DFT results

We ran PET-MAD-S 1.6 (machine-learned potential) on AlTlSb2 [I-42d] and found that its E_form is -0.1 eV/atom.